First-principles data

We ran PET-MAD-S 1.6+D3(BJ) (machine-learned potential) on ordered Mg0.5Zn0.5O (P-4m2) (+2.4% (100) biaxial strain, out-of-plane dimension fixed) (remark: without LO-TO splitting) and found that its highest Γ-point phonon frequency is 520 cm-1.

We ran DFT-LDA on TiGaSb (Fdd2) ((010) in-plane biaxial strain of +0.8%) and found that its V/N is 17.9 Å³ per atom.